{"compound": "Ni5Al3", "space_group": "Cmmm", "system": "Ni vacancy, site of multiplicity 4 and symmetry ..2/m, with the a axis shorter than b", "method": "r2SCAN + dilute-defect thermodynamics with r2SCAN vibrations", "remark": "this method missed its lab check on diffusion in compounds", "log10 c_eq (per lattice site) at 400 °C, stoichiometric composition": -9.3, "log10 of the equilibrium defect site fraction (per lattice site) at 400 °C, 0.2 at.% Al excess": -8.8, "log10 of the equilibrium defect site fraction (per lattice site) at 400 °C, 0.2 at.% Ni excess": -9.8}
{"compound": "scandium trialuminide (Al3Sc)", "space_group": "Pm-3m, cubic", "system": "v_Sc", "method": "r2SCAN + dilute-defect thermodynamics with r2SCAN vibrations", "remark": "this method missed its lab check on diffusion in compounds", "log10 c_eq (per lattice site) at 400 °C, stoichiometric composition": -9.8, "log10 of the equilibrium defect site fraction (per lattice site) at 400 °C, 0.2 at.% Al excess": -2.6, "log10 of the equilibrium defect site fraction (per lattice site) at 400 °C, 0.2 at.% Sc excess": -16.7}